{"formula": "In3 Sc2 Sr1", "sg": "No. 123", "case": "neutral scandium monovacancy (V_Sc), 24-site supercell, all Δμ = 0 relative to the elemental phases", "xc": "DFT-r2SCAN", "defect formation energy [eV]": 1.06}
{"formula": "Mo1 Ta2 Ti6", "sg": "No. 147", "case": "(11-20) face, film 11.8 angstroms in thickness", "xc": "DFT-HSE06", "near-Fermi-level density of states (DOS, window half-width ≈ 0.2 eV) [states/eV per atom]": 0.766}
{"formula": "Nb3 Ru1 Ta2", "sg": "No. 65", "xc": "SevenNet-0 (machine-learned potential)", "enthalpy of formation [eV/atom]": -0.12}
{"formula": "As1 B5 P2 Sb2", "sg": "No. 44", "xc": "OFR2", "remark": "doubtful: it includes the strain energy of another functional's geometry", "enthalpy of formation [eV/atom]": 0.03}
{"formula": "Al3 Ge1 Mn1 Si1 Y3", "sg": "No. 174", "xc": "DFT-PBEsol", "near-Fermi-level density of states (DOS, window half-width ≈ 0.4 eV) [states/eV per atom]": 0.517, "spin polarisation in the vicinity of the Fermi level [%]": -45.75, "largest single-site spin moment (m_max) [Bohr magnetons]": 2.022, "E_MCA (positive: easy axis, negative: easy plane) [meV/atom]": -0.032, "MAE per unit volume (positive for easy-axis anisotropy) [MJ/m³]": -0.274, "local orbital moment on the most magnetic species [Bohr magnetons]": 0.042}
{"formula": "Al2 Nb1 Ta2", "sg": "No. 127", "xc": "PET-MAD-S 1.6 (machine-learned potential)", "enthalpy of formation [eV/atom]": -0.27}
{"formula": "Co1 Ni1 Sn4", "sg": "No. 166", "case": "(11-20) face, film 6.5 angstroms in thickness", "xc": "DFT-PBEsol", "remark": "doubtful", "near-Fermi-level density of states (DOS, window half-width ≈ 0.2 eV) [states/eV per atom]": 0.721}
{"formula": "MnBiNbO5", "sg": "P1", "case": "Cd substituting for Bi, 1 in 4", "xc": "r²SCAN+rVV10", "computed maximum gap around the Fermi energy [eV]": 0.736, "computed energy gap between occupied and unoccupied states [eV]": 0.736}
{"formula": "Ti3AlO", "sg": "Cmcm", "case": "(110) surface, 11.6 Å film", "xc": "r²SCAN+D3(BJ)", "computed energy gap [eV]": 0.00}
{"formula": "ordered ZrS1.5Te0.5", "sg": "No. 12", "case": "neutral tellurium monovacancy (V_Te), 36-atom host supercell", "xc": "r²SCAN+D3(BJ)", "mean outward relaxation of the nearest neighbours around the defect [Å]": 0.301, "largest displacement of a host atom [Å]": 0.312}
{"formula": "Ga6NP3As2", "sg": "P1", "case": "S substituting for P (site 1 of 3), 1 in 6", "xc": "r²SCAN+D3(BJ)+SOC", "computed energy gap between occupied and unoccupied states [eV]": 0.000}
{"formula": "C2 Y3", "sg": "No. 164", "case": "(11-20) face, film 3.6 angstroms in thickness", "xc": "DFT-r2SCAN", "specific surface energy [J/m²]": 1.29}